Zr2Nb3CN4 (Immm, orthorhombic), (001) biaxial strain, ε∥ = -3%, ε⊥ = 0 / MACE-MPA-0 (machine-learned potential) / strain energy 49.37 meV per atom / mean in-plane stress σ∥ (positive = tensile) -24.48 GPa